Simulation summary

| formula | symmetry | system | theory | remark | result | experiment |
|---|---|---|---|---|---|---|
| beta-trisilicon tetranitride | - | Sb_Si defect, overall spin moment 1 μB when the defect charge is -2, 0 μB when it is -3 | DD-r2SCAN | it has rearranged away from the named sites | ε(-3/-2) − Ev 5.86 eV; Ec − ε(-3/-2) 1.09 eV | - |
| β-gallium sesquioxide | C2/m, monoclinic | Ta_i defect | DD-RSH-CAM | a lower state may be missing; spin-orbit coupling matters here, and is left out; less sure for a partly filled d or f shell; an unsure finite-size correction; the host's gap may be too wide; this method missed its lab check | ε(+3/+5) − Ev 4.07 eV; Ec − ε(+3/+5) 1.67 eV | - |
| Pt on W's site in free-standing monolayer 2H-WSe2 | - | - | r2SCAN+rVV10 | such values missed their lab check | ε(-2/-1) − Ev 2.07 eV; Ec − ε(-2/-1) -0.37 eV; (-1/-2) charge transition level relative to the vacuum level -3.27 eV | - |
| ordered Hf0.5Zr0.5O2 | P-1, triclinic | W_Zr defect, ordered alloy | DFT-HSE06 | spin-orbit coupling matters here, and is left out; less sure for a partly filled d or f shell; the host's gap may be too narrow | ε(+1/+2) − Ev 2.83 eV; Ec − ε(+1/+2) 2.62 eV; ε(0/+1) − Ev 3.51 eV; Ec − ε(0/+1) 1.94 eV; ε(-1/0) − Ev 5.23 eV; Ec − ε(-1/0) 0.22 eV | - |
| extra Co atom in hydrogenated amorphous silicon carbide (SiC:H) with 42% H | - | averaged over cells with only the lowest-energy site of each counted | DD-PBE0 on r2SCAN geometries | not checked against measurements; the glass is a bond-switching model; this method may prefer other sites; charge or spin leaves the guest in some cells | ε(+1/+2) − Ev 0.32 eV | - |
| indium gallium zinc oxide | P2/m, monoclinic | Sn_Ga-H_i pair, ordered cations, spin moment of 1 μB in the +1 charge state and 0 μB in the 0 charge state, with the +1 state in a metastable geometry | DD-r2SCAN | one charge is never the lowest (negative U); the pair isn't bound at some charges | ε(0/+1) − Ev 1.82 eV; Ec − ε(0/+1) 2.26 eV | - |
| an adatom of Si on free-standing monolayer 2H-WS2 | - | - | DFT-HSE06 | such values missed their lab check | ε(+1/+2) − Ev 0.19 eV; Ec − ε(+1/+2) 2.17 eV; (+2/+1) charge transition level relative to the vacuum level -5.92 eV; ε(0/+1) − Ev 1.02 eV; Ec − ε(0/+1) 1.34 eV; (+1/0) charge transition level relative to the vacuum level -5.10 eV | - |
| monoclinic zirconium(IV) oxide | P21/c, monoclinic | Ru_Zr defect, overall spin moment 2 μB when the defect charge is +2, 3 μB when it is +1 | DFT-HSE06 | the spin is unsure; the host itself traps this carrier about as well | ε(+1/+2) − Ev 0.51 eV; Ec − ε(+1/+2) 4.78 eV | - |
| Y on Pd's site in free-standing monolayer PdSe2 (pentagonal) | - | - | dielectric-dependent range-separated hybrid r2SCAN | such values missed their lab check | ε(0/+1) − Ev 1.16 eV; Ec − ε(0/+1) 1.64 eV; (+1/0) charge transition level relative to the vacuum level -5.14 eV; ε(-1/0) − Ev 1.69 eV; Ec − ε(-1/0) 1.11 eV; (0/-1) charge transition level relative to the vacuum level -4.61 eV | - |
| rutile magnesium difluoride | - | P_Mg defect | r2SCAN with HSE06 band edges | a charge may not be stable; the host's gap may be too narrow | ε(-1/0) − Ev 7.44 eV; Ec − ε(-1/0) 2.03 eV; ε(-2/-1) − Ev 7.67 eV; Ec − ε(-2/-1) 1.79 eV | - |
| monoclinic HfO2 | P21/c | F on O's site next to interstitial H, on the O site with 3 Hf neighbours at a mean 2.08 Å, net spin 1 μB at charge -1 and 0 μB at charge -2, in a metastable form at charge -2 | DD-r2SCAN | one charge is never the lowest (negative U) | ε(-2/-1) − Ev 6.29 eV; Ec − ε(-2/-1) 0.29 eV | - |
| CN on Te's site in free-standing monolayer 2H-MoTe2 | - | - | rev-vdW-DF2 | such values missed their lab check | ε(0/+1) − Ev 0.70 eV; Ec − ε(0/+1) 0.41 eV; (+1/0) charge transition level relative to the vacuum level -4.38 eV; ε(-1/0) − Ev 1.01 eV; Ec − ε(-1/0) 0.10 eV; (0/-1) charge transition level relative to the vacuum level -4.07 eV | - |
| α-aluminium trifluoride | - | Ge_Al defect | DFT-HSE06 | the host's gap may be too narrow; this method missed its lab check | ε(-1/+1) − Ev 6.59 eV; Ec − ε(-1/+1) 3.95 eV | - |
| anatase titanium(IV) oxide | I41/amd, tetragonal | Bi_Ti defect | r2SCAN with HSE06 band edges | spin-orbit coupling matters here, and is left out; the host's gap is unsure; this method missed its lab check | ε(-1/+1) − Ev 2.45 eV; Ec − ε(-1/+1) 1.18 eV | - |
| 4H-carborundum | - | N_C-H_i pair, C_k site, net magnetic moment 1 μB when the charge is +1 and 0 μB when it is 0 | DFT-HSE06 | one charge is never the lowest (negative U) | ε(0/+1) − Ev 0.47 eV; Ec − ε(0/+1) 2.67 eV | - |
| zinc-blende gallium monophosphide | F-43m, cubic | Co_Ga defect, lowest-energy configuration for each charge state | DFT-r2SCAN | not checked against measurements | ε(-1/0) − Ev 0.17 eV; pressure coefficient of the (0/-1) charge transition level with respect to the valence band edge 9 meV/GPa; pressure coefficient of the (0/-1) transition level relative to the conduction band, as depth below the CBM -28 meV/GPa | GaP (F-43m): defect level above the valence band 0.41 eV (for Co, deep acceptor) |